Calculated properties

| Crystal | Method | Remark | Result |
|---|---|---|---|
| a-Ge0.7Si0.3O2/1L WS2 interface | r²SCAN | a learned potential made the glass; this method failed its lab check | insulator density 3.104 g/cc; ε_∞ of the gate dielectric 2.358 |
| OsO2/4H-SiC(0001) | r²SCAN | - | specific interface energy γ_i -2.98 J/m² |
| a-Si0.6Ge0.4O2/GaN interface | r²SCAN with hybrid band edges | a learned potential made the glass | VBO (barrier for holes from GaN into Si0.6Ge0.4O2) 2.886 eV |
| CoSn2 on ZnO(10-10) | r²SCAN with HSE06 band edges | this method failed its lab check | electron injection barrier -0.01 eV; hole injection barrier 2.51 eV |